First-principles data

1. CuAl$_{2}$O$_{2}$S$_{2}$ in #74: SevenNet-l3i5 (machine-learned potential) lowest zone-centre optic mode frequency (negative when imaginary) 22.61 cm⁻¹
2. SnSi5C6 in P3m1: LDA (remark: doubtful: it includes the strain energy of another functional's geometry) enthalpy of formation 0.00 eV/atom
3. WS2, sheet, -0.75% biaxial strain in its plane: Stillinger-Weber (force field) strain energy per atom 1.578 meV/atom, mean in-plane 2D stress (positive = tensile) -1.213 N/m
4. ordered InAs$_{0.75}$P$_{0.25}$ in #215: HSE06 computed electronic band gap 0.38 eV
5. ordered Ga$_{0.75}$Al$_{0.25}$N in #8: SevenNet-0 (machine-learned potential) average volume per atom 11.4 Å³ per atom
6. ordered Ga$_{0.5}$Al$_{0.5}$ in #166: MACE-MPA-0 (machine-learned potential) VRH shear modulus G 16.47 GPa, Hill Young's modulus E$_{H}$ 45.86 GPa, energy per atom referenced to the Aem2 structure -54.47 meV/atom, Poisson's ratio (Voigt–Reuss–Hill average) 0.392, v$_{L}$ (polycrystal) 4.477 km s⁻¹, transverse elastic wave velocity in the polycrystal 1.885 km s⁻¹
7. KScZr$_{2}$O$_{6}$ in #25: PBE+U conduction-band effective mass 0.89 mₑ
8. Rb$_{2}$PdC$_{2}$ in #164: LDA C33 281.1 GPa, C44 5.26 GPa, Poisson's ratio (Voigt–Reuss–Hill average) 0.324
9. Ag$_{2}$MnAlF$_{7}$ in #46: r²SCAN computed band gap on the k-point mesh, which may exceed the true gap (0 if below 0.1 eV) 1.03 eV
10. Li2La2Si3O10 in I4/mmm: GGA-PBEsol average volume per atom 10.3 Å³ per atom
11. MgZn$_{2}$O$_{3}$ in #8, (001) biaxial strain, ε = -1.5%: LDA average volume per atom 11.3 Å³ per atom
12. AuSbTe$_{2}$ in #160, (11$\bar{2}$0) biaxial strain, ε = -3%: GGA-PBE lattice constant c 20.57 angstrom, density ρ 8.794 g cm⁻³, nearest-neighbor distance averaged over all atoms 2.863 angstrom, min. Te–1NN distance 2.795 angstrom, maximum first-shell bond length around tellurium 3.320 angstrom, out-of-plane strain normal to (11$\bar{2}$0) 3.448 %